Calculations on the aqueous cleavage of the Si-O bond of Si(OH)2-O in the ring Si(OH)2O(Si(OH)2O)2 (a cluster model of strained SiO2) by OH⁻ (1 M etchant, 3 more waters treated explicitly, associative channel) with ωB97M-V/SMD//B3LYP-D4 (remark: this method missed its lab check) yield a Gibbs energy barrier at 25 °C (largest rise from the reactants or any minimum reached first) of 57.2 kJ/mol, a log10 of the Eyring rate per bond in s⁻¹ (25 °C, 1 mol/L of etchant) of 2.8 and a log10 of the second-order Eyring rate constant per bond in L mol⁻¹ s⁻¹ (25 °C, dilute limit) of 9.1.